Calculated properties

We ran rev-vdW-DF2 on SiI3CH3 on Cu(111) (remark: this method missed its lab check) and found that its chemisorption or physisorption energy (negative if bound) is -0.86 eV and its formation energy w.r.t. CH4(g) + SiH4(g) + HI(g) + H2(g) is -2.81 eV. We ran r2SCAN+rVV10 on EtNH2 adsorbed on Si(100)-(2×1), with one Cl on each dimer atom (coverage 0.85 per nm², intact) (remark: not checked against measurements) and found that its E_slab+ads − E_slab − E_ads,free is -0.48 eV. When RuCp2 adsorbed on hydroxylated monoclinic HfO2(001), with 7.6 bridging OH per nm² (coverage 0.95 per nm², intact) is calculated with RPBE-D3//r2SCAN+rVV10 (remark: not checked against measurements), the E_slab+ads − E_slab − E_ads,free is -0.74 eV. We ran r2SCAN+rVV10//rev-vdW-DF2 on Ni(acac)2* on the Ni(111) surface (acac: acetylacetonate) (remark: the same calculation in rev-vdW-DF2 missed its lab check; its magnetic state may differ from rev-vdW-DF2's) and found that its chemisorption or physisorption energy (negative if bound) is -2.93 eV and its formation energy w.r.t. Ni(s) + CH4(g) + H2O(g) + H2(g) is 9.48 eV. We ran HSE06-D3//r2SCAN+rVV10 on hexafluoroacetylacetone (enol) adsorbed on bare Si0.5Ge0.5(100), with buckled dimers (p(2×2)) (molecularly adsorbed at 0.82 per nm²) (remark: the same calculation in r2SCAN+rVV10 missed its lab check; one random arrangement of the alloy) and found that its E_slab+ads − E_slab − E_ads,free is -2.56 eV. We ran ωB97M-V//r2SCAN+rVV10 on GaMe3 adsorbed on Ge(100)-(2×1), with one Cl on each dimer atom (molecularly adsorbed at 0.78 per nm²) (remark: not checked against measurements; at best metastable, as a reacted form is lower in r2SCAN+rVV10) and found that its E_slab+ads − E_slab − E_ads,free is -0.39 eV. When CO on Mo(110) with 10.7 preadsorbed O atoms per nm² (surface cell area 1.12 nm²) is calculated with optB88-vdW//rev-vdW-DF2 (remark: the same calculation in rev-vdW-DF2 missed its lab check on clean surfaces; the layer has a lower arrangement that the search missed), the chemisorption or physisorption energy (negative if bound) is -1.60 eV and the weakening of adsorption relative to the clean surface (positive if weaker) is 0.31 eV. When atomic Cl adsorbed on Si-terminated C54-TiSi2(111) precovered with 18.4 Si per nm² (1.36 nm² cell) is calculated with RPBE//rev-vdW-DF2 (remark: the same calculation in rev-vdW-DF2 missed its lab check on clean surfaces; the surface itself rearranges; the layer rearranges into a lower form than its reference; an adsorbed state may be short-lived; the layer is metastable), the chemisorption or physisorption energy (negative if bound) is -3.58 eV and the weakening of adsorption relative to the clean surface (positive if weaker) is -0.71 eV. When HCOOH on amorphous Al2O3 with fluorine at 7.2 per nm² (molecularly adsorbed at 0.90 per nm²) is calculated with rev-vdW-DF2//r2SCAN+rVV10 (remark: not checked against measurements; one small patch, and a learned potential made the glass; the surface is metastable, as it has a lower form), the E_slab+ads − E_slab − E_ads,free is -1.59 eV. We ran RPBE//rev-vdW-DF2 on CH3N(CH3)CH2CH2NCH2 adsorbed on Ni/Si-terminated NiSi(111) (remark: the same calculation in rev-vdW-DF2 missed its lab check) and found that its chemisorption or physisorption energy (negative if bound) is -1.00 eV and its formation energy E_f with respect to gaseous CH4, NH3 and H2 is 6.21 eV. We ran r2SCAN+rVV10 on WCl5 on a (2×2)-O overlayer at fcc hollows on Ir(111), θ_O = 1/4 ML (molecularly adsorbed at 0.98 per nm²) (remark: not checked against measurements; a bond of the surface opens) and found that its E_slab+ads − E_slab − E_ads,free is -3.48 eV. When tricarbonyl(2,3-dimethylbutadiene)ruthenium adsorbed on bare TiN(100) (molecularly adsorbed at 0.86 per nm²) is calculated with r2SCAN+rVV10 in VASP (remark: this method missed its lab check), the E_slab+ads − E_slab − E_ads,free is -1.82 eV.